Calculated properties

Q: What does PBE give for zincblende manganese(II) selenide?
A: The largest atomic magnetic moment is 4.01 Bohr magnetons, the saturation magnetisation μ_0M_s is 0.00 T and the FM stabilisation energy against the most favourable competing order is -239 meV per magnetic atom.

Q: What does HSE06 give for LiCo$_2$O$_3$ in No. 12?
A: The largest atomic magnetic moment is 2.58 Bohr magnetons, the saturation magnetisation μ_0M_s is 0.00 T and the FM stabilisation energy against the most favourable competing order is -20 meV per magnetic atom.

Q: What does r2SCAN give for Gd3Au4Cd in Im-3m?
A: The largest atomic magnetic moment is 7.16 Bohr magnetons, the saturation magnetisation μ_0M_s is 0.48 T, the absolute value of the spin polarization at E$_F$ is 5 % and the FM stabilisation energy against the most favourable competing order is -4.9 meV per magnetic atom.

Q: What does r2SCAN give for ScZrCr$_4$ in No. 164?
A: The largest atomic magnetic moment is 3.01 Bohr magnetons, the saturation magnetisation μ_0M_s is 0.00 T, the absolute value of the spin polarization at E$_F$ is 0.0 % and the FM stabilisation energy against the most favourable competing order is -235 meV per magnetic atom.